According to PET-OMat-S (machine-learned potential), the (010) surface of La3Ir3Ga2 (space group Cmcm) (11.8 Å film) has a surface energy per unit area of 0.7 J/m^2.
According to HSE06, tetragonal BeZn$_3$S$_4$ (beryllium zinc sulfide) (space group #121) has a cell volume per atom of 18 Å³/atom.
At the r2SCAN level, the (100) surface of BaCa (space group P4/nmm) (7.0 Å film) shows a computed E$_{gap}$ of 0.0 eV.
According to PBEsol, the (100) surface of orthorhombic ordered Cd$_{0.6}$Hg$_{0.4}$Te (space group #44) (6.9 Å thick film) has a surface energy per unit area of 0.3 J/m^2.
At the optB86b-vdW level, germanium-site aluminum (site 1 of 11) in monoclinic SnGe$_{11}$ (tin germanide) (space group #6) (substituted fraction x = 1/44) (remark: doubtful: it includes the strain energy of another functional's geometry) shows a substitution energy E$_{sub}$ of 0.0 eV.
According to HSE06, the (001) surface of cubic CdHfF$_6$ (cadmium hafnium fluoride) (space group #225) (4.2 Å thick film) has an ionization potential of 10.6 eV.
At the HSE03 level, tetragonal InSn$_3$Te$_4$ (indium tin telluride) (space group #123) shows a density of states within about 0.4 eV of the Fermi energy of 0.224 states/eV per atom.
According to SevenNet-0 (machine-learned potential), scandium-site lanthanum (14-fold site) in orthorhombic Sc$_3$Se (scandium selenide) (space group #62) (substituted fraction x = 1/24) has a substitution energy E$_{sub}$ of 0.5 eV.
At the HISS level, strontium-site barium in orthorhombic SrH$_2$O$_2$ (space group #62) (substituted fraction x = 1/8) shows a computed width of the largest electronic gap close to E$_F$ of 6.672 eV and a computed energy gap between occupied and unoccupied states of 6.672 eV.
At the r2SCAN level, mercury-site indium in monoclinic RbHgSbSe$_3$ (space group #14) (substituted fraction x = 1/4) (remark: doubtful: the k-mesh, or the interpolation on it, may be too coarse) shows a substitution energy E$_{sub}$ of -0.2 eV.
At the PBEsol level, the (10-10) surface of trigonal Li$_3$LaAs$_2$ (lithium lanthanum arsenide) (space group #164) (7.5 Å thick film) shows an E$_{vac}$ − E$_{CBM}$ of 3.2 eV.
According to HSE06, the (100) surface of orthorhombic Ag-In-Bi compound AgInBi (space group #71) (6.2 Å thick film) (remark: doubtful) has a density of states within about 0.2 eV of the Fermi energy of 0.272 states/eV per atom.
At the PET-OMat-S (machine-learned potential) level, the (110) surface of tetragonal CaC$_4$O$_4$ (space group #141) (7.3 Å thick film) shows a surface energy per unit area of 0.3 J/m^2.
At the WC level, the (110) surface of orthorhombic TiVO$_4$ (titanium vanadium oxide) (space group #51) (7.9 Å thick film) shows a density of states within about 0.2 eV of the Fermi energy of 0.281 states/eV per atom, a spin polarization ratio near the Fermi energy of 76.01 % and a maximum spin magnetic moment on a single atom of 1.239 μ_B.
According to DD-RSH-CAM, a neutral chromium vacancy defect in monoclinic Ca$_2$CrTaO$_6$ (calcium chromium tantalum oxide) (space group #12) (40-atom simulation cell) (remark: not the ground state; doubtful: the result may owe much to the strain of another method's geometry) has a computed width of the largest electronic gap close to E$_F$ of 2.299 eV and a computed energy gap between occupied and unoccupied states of 2.299 eV.
According to r2SCAN, a neutral indium antisite on the aluminum site in cubic CuInAl$_4$O$_8$ (copper indium aluminum oxide) (space group #216) (56-atom simulation cell) has an average outward movement of the atoms coordinating the defect site of 0.218 Å and a largest atomic shift in the host crystal of 0.292 Å.
According to HSE06, the (311) surface of PtIn2 (space group Fm-3m) (7.7 Å film) has a computed E$_{gap}$ of 0.0 eV.
According to HSE06, the (100) surface of monoclinic V-Mn compound V$_{10}$Mn (space group #12) (20.6 Å thick film) has a density of states within about 0.2 eV of the Fermi energy of 1.010 states/eV per atom.
According to r2SCAN, orthorhombic CuTaNbSb$_3$ (copper tantalum niobium antimonide) (space group #24) has a computed E$_{gap}$ of 0.0 eV.
According to HISS+SOC, the (100) surface of Rb4KF5 (space group I4/mmm) (3.9 Å film) has a computed E$_g$ (direct) of 7.204 eV.
At the PBEsol+DMFT level, aluminum-site zinc in cubic Mn-Co-Al compound Mn$_2$CoAl (space group #216) (with 12.5% zinc) shows a largest long-lived d-shell local moment in the paramagnetic state of 3.299 μ_B and a largest instantaneous d-shell magnetic moment of 3.516 μ_B.
According to vdW-DF3-opt1, a (101) thin film of Mg-Zr compound Mg$_5$Zr$_4$ (~8 Å thick ({103} of the parent tetragonal lattice)) has a work function Φ of 3.8 eV.
At the LDA level, Mg3ZnAg2F10 (space group Cm) shows a CBM effective mass of 0.51 m_0.
According to rVV10, monoclinic TiCo$_2$Se$_3$ (titanium cobalt selenide) (space group #11) has a density of states within about 0.4 eV of the Fermi energy of 0.880 states/eV per atom, a spin polarization ratio near the Fermi energy of -13.21 % and a maximum spin magnetic moment on a single atom of 1.232 μ_B.
At the r2SCAN level, rhombohedral Ta-Nb-Co compound TaNb$_2$Co$_9$ (space group #166) shows a C$_{33}$ of 494.4 GPa, a C$_{44}$ of 124.6 GPa, a Poisson's ratio (Hill) of 0.276, an aggregate compressional wave velocity V$_P$ of 6.505 km s⁻¹, a polycrystalline shear wave velocity of 3.618 km s⁻¹ and a Debye temperature from elastic wave velocities of 528.9 K.
According to r2SCAN+D3(BJ)-ATM, the (11-20) surface of rhombohedral Sr-Mg-Pd-Sn compound SrMgPd$_4$Sn$_2$ (space group #166) (11.3 Å thick film) (remark: doubtful) has a density of states within about 0.2 eV of the Fermi energy of 0.442 states/eV per atom.
According to HSE06, aluminum-site cadmium in monoclinic Sr$_3$Al$_2$As$_4$ (strontium aluminum arsenide) (space group #15) (substituted fraction x = 1/8) (remark: doubtful: it includes the strain energy of another functional's geometry) has a substitution energy E$_{sub}$ of 1.7 eV.
According to r2SCAN, tetragonal Sr$_2$AuCu$_3$As$_4$ (strontium gold copper arsenide) (space group #115) has a density of states within about 0.4 eV of the Fermi energy of 0.335 states/eV per atom.
At the PBEsol level, vanadium-site cobalt in AlB2-type VB$_2$ (substituted fraction x = 1/8) shows a density of states within about 0.4 eV of the Fermi energy of 0.436 states/eV per atom, a spin polarization ratio near the Fermi energy of -2.17 %, a total spin moment per cell of 1.995 μ_B and a maximum spin magnetic moment on a single atom of 0.911 μ_B.
At the PBEsol level, orthorhombic V-Ni compound VNi (space group #51) shows a cell volume per atom of 11 Å³/atom.
At the revTPSS level, cubic Ti-Mo compound TiMo (space group #221) (remark: doubtful: it includes the strain energy of another functional's geometry) shows a ΔE$_{mix}$ vs. Im-3m Mo and Im-3m Ti of -91.05 meV atom⁻¹.
According to r2SCAN, a neutral zinc vacancy defect in tetragonal Ni-Au-Zn compound NiAu$_2$Zn (space group #123) (32-atom simulation cell) has an average outward movement of the atoms coordinating the defect site of -0.025 Å and a largest atomic shift in the host crystal of 0.113 Å.